When a V_O–F complex near the m-HfO2(001)/a-SiO2 interface (m-HfO2 side of interface 1, defect-interface separation 0.2 Å) is calculated with HISS (remark: one site in one model; a metastable level in HSE06; the defect moves or rebonds away from this site; includes a wider rearrangement of the stack; its depth differs with its charge; the same calculation in HSE06 missed its lab check), the Fermi level above the monoclinic HfO2 VBM at which charge states +1 and 0 have equal formation energy is 5.07 eV and the Fermi level above the monoclinic HfO2 VBM at which charge states 0 and -1 have equal formation energy is 5.11 eV.